compound, symmetry, theory, energy above hull [meV/atom], cohesive energy [eV/atom], density [g/cm³], formation energy with spin-orbit coupling [eV/atom]
EuSrCs2Sb2, P-4m2, r²SCAN+rVV10, 2, 2.90, 4.48, -0.982